Simulation summary

LiRb2GeBr5 in #36 by r2SCAN+rVV10 => E_f -1.47 eV per atom
HfTi2Rh intermetallic in #123 by r²SCAN => Drude plasma frequency 3.68 eV, root-mean-square Fermi velocity 2.76 ×10⁵ m/s, ρ0λ product 11.0 ×10⁻¹⁶ Ω m², lowest plasma frequency ωp 3.30 eV, ħω_p (max) 3.86 eV, resistivity–mean free path product along the best axis 10.3 ×10⁻¹⁶ Ω m²
Ba2HfTiN4 (barium hafnium titanium nitride) in #99 by r²SCAN => computed direct band gap 1.22 eV, computed Eg^SOC 1.13 eV
Ca2CuZn3Ga4 in P-4m2 by r²SCAN => unscreened Drude plasma frequency ħω_p 6.48 eV, minimum principal-axis bare plasma energy ħω_p,min 6.08 eV, lowest plasmon frequency 13.14 eV, plasmonic quality factor −ε1/ε2 at 633 nm 0.89, absorptance averaged over the solar spectrum in the opaque limit 32 %, luminous transmittance T_lum for a 10 nm thin film 34 %
PbBaSi3O9 in #188 by r²SCAN => average volume per atom 14.5 Å³/atom
Ta3PdCu in I4mm by r²SCAN => incompressibility 207 GPa
FeV3O8 in Cm by r2SCAN+U => DOS effective mass md* of the conduction band 24 mₑ, conduction-band effective DOS at 300 K 2.9e+21 cm^-3, spacing of the two lowest conduction bands in the spin channel of the CBM 0.12 eV, mh* 11 mₑ, density of states effective mass of holes 11 mₑ, effective valence band density of states (300 K) 8.9e+20 cm^-3
YAu6Al intermetallic in #12 by r²SCAN => unscreened Drude plasma frequency ħω_p 5.13 eV, minimum principal-axis bare plasma energy ħω_p,min 4.23 eV, lowest plasmon frequency 11.44 eV, plasmonic quality factor −ε1/ε2 at 633 nm 0.62, absorptance averaged over the solar spectrum in the opaque limit 32 %, luminous transmittance T_lum for a 10 nm thin film 25 %
Sc2BiO (scandium bismuth oxide) in #129 by r²SCAN => modulus of elasticity in shear 37.9 GPa, Young's modulus (Y) 100 GPa, Poisson's coefficient ν 0.32, density ρ 6.97 g cm⁻³, B 93.6 GPa, universal anisotropic index 3.2
Ti8ON7 in #225 by r²SCAN => stiffness coefficient c11 579 GPa, stiffness coefficient c12 137 GPa, stiffness coefficient c44 166 GPa
Ac3O4I in #123 by r²SCAN => valence-band hole effective mass within the ab plane 1.4 mₑ
LiTl3U2Se6 (lithium thallium uranium selenide) in #12 by r2SCAN+rVV10 => average volume of lithium atoms by Bader partitioning 4.4 Å3, average volume of thallium atoms by Bader partitioning 30.6 Å3, average volume of uranium atoms by Bader partitioning 20.8 Å3, average volume of selenium atoms by Bader partitioning 33.8 Å3
Ta2GaSb3 (tantalum gallium antimonide) in #115 by r²SCAN => unscreened Drude plasma frequency ħω_p 2.10 eV, minimum principal-axis bare plasma energy ħω_p,min 1.79 eV, lowest plasmon frequency 18.22 eV, absorptance averaged over the solar spectrum in the opaque limit 52 %, luminous transmittance T_lum for a 10 nm thin film 22 %, spectral width of the hyperbolic regime 0.00 eV
Cr3Ni2Rh3 intermetallic in #71 by r²SCAN => largest magnetic moment from the spin density integrated over an atomic sphere 2.73 μB
Ca3P4 (calcium phosphide) in #43 by r²SCAN => c-axis hole mass mh,c 1.3 mₑ, mh* (∥ b) 2.4 mₑ, m*h,a 2.5 mₑ
NbNiAuZn intermetallic in #99 by r²SCAN => λ at the reflectance dip 460 nm, dip reflectance 42 %
Cu2InCrO4 in P-3m1 by r2SCAN+U => valence-band hole effective mass within the ab plane 2.2 mₑ, c-axis hole mass mh,c 5.7 mₑ
PuAgH2Cl8 in #2 by HSE06 => computed direct band gap 1.41 eV
alpha-zirconium oxide phosphate by r²SCAN => pressure derivative of the band gap 27.7 meV/GPa, computed ∂Eg/∂(ln V) -1.81 eV, computed direct-gap volume deformation potential aV -0.70 eV, B 65.1 GPa
juangodoyite Na2CuC2O6 by r²SCAN => E_f -1.58 eV per atom
RbTaTe3 (rubidium tantalum telluride) in #194 by r2SCAN+rVV10 => N(EF) with SOC 0.45 per eV per atom
In3AgPd2Y2La in #38 by r²SCAN => Fermi-level DOS projected onto In 5p orbitals (per eV per In atom) 0.61
RaPb2O2Te in P21/m by r2SCAN+rVV10 => energy above the convex hull 0.0 meV per atom, cohesive energy of the solid 4.25 eV per atom, density ρ 8.11 g cm⁻³, formation energy with SOC -1.510 eV per atom
MgXe2 in P4/nmm by r2SCAN+rVV10 => CIE 1976 lightness 80, color coordinate a* -4, b* 13, CIELAB chroma 13
Sr3Au3Zn2 in Cmcm by r²SCAN => Fermi-level DOS projected onto Sr 4d orbitals (per eV per Sr atom) 0.63, Fermi-level DOS projected onto Au 5d orbitals (per eV per Au atom) 0.045, Fermi-level DOS projected onto Zn 3d orbitals (per eV per Zn atom) 0.005
Rb2PbHgO4 (rubidium lead mercury oxide) in #5 by r²SCAN => NN Pb–O separation 2.02 Å, NN Hg–O separation 2.06 Å, NN Rb–O separation 2.80 Å
Mn5NiRh4 intermetallic in #123 by r²SCAN => σ_abs/V for a small spherical nanoparticle in water at λ = 400–700 nm 17 μm²/μm³, σ_abs/V for a small spherical nanoparticle in water at λ = 700–1350 nm 5.2 μm²/μm³
SrPtZn2Al in Imm2 by r²SCAN => stiffness coefficient c44 38.9 GPa, stiffness coefficient c55 35.7 GPa, stiffness coefficient c66 18.0 GPa
Ni9Al3C (nickel aluminum carbide) in #123 by r²SCAN => ε2^inter(0.5 eV) 54, ε2^inter(0.75 eV) 77, ε2^inter(1 eV) 67, ε2^inter(1.25 eV) 53, ε2^inter(1.5 eV) 35, ε2^inter(2 eV) 15
Ga2MnSeS3 in #1 by r²SCAN => average spin moment per Mn atom including induced moments 5 μB
NiRhAl2 intermetallic in #123 by r²SCAN => CIE 1976 lightness 73, color coordinate a* 0.00, b* 6, CIELAB chroma 6
Sr3Pt2Sb3 (strontium platinum antimonide) in #63 by r2SCAN+rVV10 => average volume per atom 26.4 Å³/atom